* rhombohedral WV<sub>3</sub>Zr<sub>2</sub> (R-3m): r²SCAN d<sub>NN</sub>(V–W) 2.58 Å, d<sub>NN</sub>(Zr–V) 3.01 Å
* monoclinic BiLi<sub>3</sub>Br<sub>6</sub> (C2): r²SCAN+rVV10 d<sub>NN</sub>(Li–Br) 2.69 Å, d<sub>NN</sub>(Bi–Br) 2.83 Å
* monoclinic CrBi<sub>2</sub>S<sub>4</sub> (C2/m): r²SCAN d<sub>NN</sub>(Cr–S) 2.41 Å, d<sub>NN</sub>(Bi–S) 2.63 Å
* La3AuZn (Cmcm): r²SCAN d<sub>NN</sub>(La–Zn) 3.18 Å, d<sub>NN</sub>(La–Au) 3.21 Å
* monoclinic OsLu<sub>2</sub>LiO<sub>6</sub> (P2<sub>1</sub>/c): r²SCAN d<sub>NN</sub>(Os–O) 1.96 Å, d<sub>NN</sub>(Li–O) 2.07 Å, d<sub>NN</sub>(Lu–O) 2.18 Å
* cubic Cs<sub>3</sub>SbSe<sub>3</sub> (P2<sub>1</sub>3): r²SCAN+rVV10 d<sub>NN</sub>(Sb–Se) 2.57 Å, d<sub>NN</sub>(Cs–Se) 3.53 Å
* hexagonal Sc<sub>4</sub>SiC<sub>2</sub>Sb (P-6m2): r²SCAN d<sub>NN</sub>(Sc–C) 2.26 Å, d<sub>NN</sub>(Sc–Si) 2.89 Å, d<sub>NN</sub>(Sc–Sb) 3.12 Å
* orthorhombic SnGa<sub>2</sub>Ir (Cmcm): r²SCAN d<sub>NN</sub>(Ir–Sn) 2.62 Å, first-neighbor distance r(Ga–Ga) 2.63 Å
* Sr2AlGeP (P21/m): r²SCAN+rVV10 d<sub>NN</sub>(Al–P) 2.27 Å, d<sub>NN</sub>(Al–Ge) 2.52 Å, d<sub>NN</sub>(Sr–P) 2.94 Å
* tetragonal Mg<sub>5</sub>Y<sub>4</sub>Ca (P4/mmm): r²SCAN d<sub>NN</sub>(Y–Mg) 3.30 Å, d<sub>NN</sub>(Ca–Mg) 3.43 Å
* monoclinic ZnAu<sub>8</sub>Mn<sub>2</sub> (C2/m): r²SCAN d<sub>NN</sub>(Mn–Au) 2.78 Å, d<sub>NN</sub>(Au–Zn) 2.80 Å
* trigonal WTiPbO<sub>6</sub> (P-31c): r²SCAN d<sub>NN</sub>(W–O) 1.92 Å, d<sub>NN</sub>(Ti–O) 1.96 Å, d<sub>NN</sub>(Pb–O) 2.55 Å
* SrSbO2Br (Cmcm): r²SCAN d<sub>NN</sub>(Sb–O) 2.09 Å, d<sub>NN</sub>(Sr–O) 2.55 Å, d<sub>NN</sub>(Sr–Br) 3.22 Å
* trigonal ThTlLiCl<sub>6</sub> (P-31c): r²SCAN+rVV10 d<sub>NN</sub>(Li–Cl) 2.58 Å, d<sub>NN</sub>(Th–Cl) 2.69 Å, d<sub>NN</sub>(Tl–Cl) 3.15 Å
* Cu2SeBr3 (C2/m): r²SCAN+rVV10 first-neighbor distance r(Se–Se) 2.31 Å, d<sub>NN</sub>(Cu–Br) 2.34 Å
* orthorhombic PtCo<sub>3</sub>V<sub>2</sub> (Cmmm): r²SCAN d<sub>NN</sub>(V–Co) 2.52 Å, d<sub>NN</sub>(Co–Pt) 2.56 Å
* hexagonal Zn<sub>3</sub>NiSc<sub>10</sub> (P6<sub>3</sub>/mmc): r²SCAN d<sub>NN</sub>(Sc–Ni) 2.52 Å, d<sub>NN</sub>(Sc–Zn) 2.79 Å
* tetragonal Zn<sub>3</sub>Ag<sub>4</sub>CaSr<sub>2</sub> (P-4m2): r²SCAN d<sub>NN</sub>(Ag–Zn) 2.61 Å, d<sub>NN</sub>(Ca–Ag) 2.96 Å, d<sub>NN</sub>(Sr–Zn) 3.39 Å
* cubic PdSc<sub>2</sub> (Fd-3m): r²SCAN d<sub>NN</sub>(Sc–Pd) 2.74 Å
* cubic Co<sub>23</sub>B<sub>6</sub> (Fm-3m): r²SCAN d<sub>NN</sub>(Co–B) 2.07 Å, first-neighbor distance r(Co–Co) 2.33 Å
* trigonal AlCrW (P3m1): r²SCAN d<sub>NN</sub>(W–Cr) 2.58 Å, d<sub>NN</sub>(Cr–Al) 2.64 Å
* URuAl (P-62m): r²SCAN d<sub>NN</sub>(Ru–Al) 2.60 Å, d<sub>NN</sub>(U–Ru) 2.90 Å
* trigonal PuAgRbCl<sub>6</sub> (P-31c): r²SCAN+U d<sub>NN</sub>(Pu–Cl) 2.62 Å, d<sub>NN</sub>(Ag–Cl) 2.75 Å, d<sub>NN</sub>(Rb–Cl) 3.30 Å
* tetragonal La<sub>4</sub>PTe<sub>3</sub> (I4/mmm): r²SCAN+rVV10 d<sub>NN</sub>(La–P) 2.92 Å, d<sub>NN</sub>(La–Te) 3.18 Å